First-principles data

an intermediate of the gas-phase oxidative addition Ru(C2H5)Cp(CO) + CH4 → RuH(C2H5)(CH3)Cp(CO), singlet, with both the old and the new bonds | PW6B95-D3(BJ)//ωB97X-D3(BJ) (remark: not checked against measurements) | H(298 K) − ΣH(free reactants, 298 K) 43.9 kJ/mol
reaction 3 [AlCl3]2(g) + 1/2 [ScI3]2(g) + 6 H2(g) → Al3Sc(s) + 3 AlCl2I(g) + 12 HCl(g) | r2SCAN+rVV10//rev-vdW-DF2 (remark: this method missed its lab check, putting depositions too far uphill) | reaction energy without zero-point or thermal corrections 17.32 eV | reaction free energy at 200 °C with each gas at 1 bar 13.09 eV | reaction free energy at 300 °C with each gas at 1 bar 12.25 eV | reaction free energy at 400 °C with each gas at 1 bar 11.41 eV
amorphous ternary oxide containing indium and gallium in a mole ratio of 1 to 1, O atom (of a hydroxyl; neighbours In at 2.17 Å (which has 5 O), In at 2.34 Å (6 O), In at 2.59 Å (7 O); H at 0.980 Å; 0.98 Å from the defect) at interstitial H (charge +1; as a hydroxyl; nearest metals In at 2.7 Å, In at 2.7 Å, In at 2.9 Å, Ga at 2.9 Å and In at 3.0 Å) | r2SCAN with half a core hole (remark: such values missed their lab check; a learned potential made the glass) | ΔE_onset (O K-edge XAS, relative to the same atom without the defect) 2.23 eV | O K-edge absorption centroid shift relative to the same atom without the defect 1.33 eV
(101)-oriented α-cristobalite SiO₂ with a single-silanol surface concentration of 4.9 × 10¹⁴ cm⁻², Hf atom (in C6H19GaHfN3O2; bonded to O and 3 N) of the adsorbed product of the step Ga-O-H* + Hf(NMe2)4 → Ga-O-Hf(NMe2)3* + HNMe2 (earlier: GaMe3 binds at O-H and loses Me as CH4, then H2O replaces the grafted group's Me with OH, releasing CH4 (twice)), at a coverage of 0.61/nm² | r2SCAN ΔSCF on r2SCAN+rVV10 geometries (remark: not checked against measurements; the product may have lower forms; less sure for a transition metal in a compound) | Hf 4f7/2 core-level shift referenced to Hf bound to 4 N in gaseous TDMAH 0.63 eV | initial-state part of the Hf 4f7/2 shift (relative to Hf bonded to 4 N in gaseous Hf(NMe2)4) 1.04 eV | final-state (screening) part of the Hf 4f7/2 shift (relative to Hf bonded to 4 N in gaseous Hf(NMe2)4) -0.41 eV
alpha-Ga₂O₃, Feᵢ | r2SCAN | nearest-neighbour distance d_NN of Fe (neighbour: O), charge +4 1.88 Å | nearest-neighbour distance d_NN of Fe (neighbour: O), charge +3 1.93 Å | nearest-neighbour distance d_NN of Fe (neighbour: O), charge +1 2.11 Å
CH₂C(CH)O + O → CHC(CH)O + OH reaction with all species adsorbed on Ru(101̄5) | rev-vdW-DF2 (remark: not checked against measurements) | ΔE_rxn (species adsorbed separately) 0.43 eV
a-Si₃N₄ with 4.3 NH₂/nm² and 4.3 NH/nm², reaction N-H* + HfCp(NMe2)3 → N-Hf(C5H5)(NMe2)2* + HNMe2 (HfCp(NMe2)3 = (cyclopentadienyl)tris(dimethylamido)hafnium) at a full inhibitor layer of butanal (bound by butanal → C4H8O*; 0.9 per nm²), cell footprint 1.16 nm² | r2SCAN+rVV10 (remark: one patch of a glass that a learned potential made; the slab has a lower form) | Bader charge on the reacting H atom in the transition state 0.48 e | Bader charge on the reacting Hf atom in the transition state 2.38 e
Al₂O₃, lattice O atom given an initial recoil energy, corundum phase, 190 atoms, 0 K, one run, recoil atom 4-fold coordinated by Al, initial kinetic energy 35.7 eV, directed at ≈3° to [0001] and 49° to the vector toward a coordinating atom, along a line passing 0.3 Å from the O atom 4.3 Å in front | HSE06 on r2SCAN geometries (remark: not checked against measurements) | maximum potential energy along the trajectory relative to the perfect crystal 25.62 eV
threefold-coordinated Si atom with one dangling bond and three O neighbours, near the interface between SiO₂ and Si(110), 4.3 Å into the amorphous SiO2 from interface 2, total charge 0, reaction: Si• + H2 → Si-H + H | HISS (remark: one path at one site in one model; the reactants have a lower arrangement; the products have a lower arrangement; the same calculation in HSE06 missed its lab check) | ΔE = E_final − E_initial 0.09 eV
gas-phase reaction BH2(vinyl) → BH + C2H4 | r2SCAN-D4//PBE0-D3(BJ) (remark: not checked against measurements; the saddle lies below the separated products) | H_TS − H_reactants at 298 K, single step 218.6 kJ/mol
Ta on W's site in amorphous WN, mean over sites | PBEsol on r2SCAN geometries (remark: not checked against measurements; a learned potential made the glass) | substitution energy with bulk Ta and bulk W as reference states -1.40 eV
gas-phase Si₂H₆ activation by Ni(CO)₃ through oxidative addition to yield Ni(SiH₃)₂(CO)₃ | r2SCAN-D4//ωB97X-D3(BJ) (remark: the same calculation in ωB97M-V missed its lab check on transition metals' reaction enthalpies; the bond is only partly broken in the product) | 298 K reaction enthalpy -40.4 kJ/mol
Si(100) (2×1) reconstructed surface with every dimer atom capped by one H, reaction Si(nPr)(OMe)3 → Si(nPr)(OMe)2* + OMe* (opening one of the surface's Si-Si bonds; Si(nPr)(OMe)3 = trimethoxy(propyl)silane), 10 Pa gas pressure, 1.18 nm² cell | transition-state theory on HSE06-D3(BJ)//r2SCAN+rVV10 (remark: r2SCAN+rVV10 missed its lab check on sticking probabilities; with estimated vibrations) | decadic logarithm of the rate coefficient in s⁻¹ for reaction out of the adsorbed state at 250 °C -7.6
tetragonal Au₂Sc [#139] | RPBE + Boltzmann transport with electron-phonon scattering (remark: the same calculation in r2SCAN missed its lab check on Hall coefficients for a constant mean free path) | ordinary low-field Hall coefficient R_H for B ∥ a at 295 K (negative for electrons) -1.78 ×10⁻¹⁰ m³/C | ordinary Hall resistivity per unit field ρ_H/B at 295 K for weak B along c (negative for electron-like conduction) 2.85 ×10⁻¹⁰ m³/C | orientationally averaged weak-field ordinary Hall coefficient at 295 K -0.240 ×10⁻¹⁰ m³/C
Al in place of one Si atom in the top plane of the Mo/Si-terminated tetragonal MoSi2(110) surface | rev-vdW-DF2 (remark: this method missed its lab check on pure metals) | ΔE_sub (Al from Al(s), Si to Si(s)) -0.25 eV | seg. energy (ref. like site at depth 4.5 Å, negative favors this site) -0.43 eV
cubic AlNi [#221], Ag_Al | r2SCAN + defect scattering theory (remark: not checked against measurements) | residual resistivity per atomic percent in the dilute limit 2.34 μΩ cm per at.%